Calculated properties

The (101) surface of Mg3AuAg2 (space group P4/mmm) (9.3 Å slab) was studied in r2SCAN+rVV10, where its electron work function equals 3.72 eV.
Within rMS-RPBEl, the (0001) surface of Co2GaGe2 (space group P-3m1) (9.4 Å slab) is found to have an electron work function of 4.55 eV.
Within hybrid DFT (HSE06), the (010) surface of Mo2AsS2 (space group P21/m) (9.5 Å slab) is found to have an electron work function of 4.46 eV.
Within DFT (PBEsol), a (001) slab of Ag8Zn2Ga (roughly 12 angstroms thick, using the ordered phase's crystallographic axes) is found to have an electron work function of 4.26 eV.
Within r2SCAN+rVV10, the (10-10) surface of Ni2Zn2Ge (space group P-3m1) (10.2 Å film) is found to have an electron work function of 4.45 eV.
Within HISS, the (100) surface of TiCo2Al (space group Imm2) (9.2 Å slab) (remark: doubtful: a missing or small moment may come from starting with too little spin, or none) is found to have an electron work function of 4.02 eV.
Within DFT (r2SCAN), the (010) surface of Nb3WMo2 (space group Cm) (8.0 Å slab) is found to have an electron work function of 3.78 eV.
Within mBEEF, the (100) surface of Ti2RuB2 (space group P4/mbm) (8.7 Å film) is found to have an electron work function of 3.89 eV.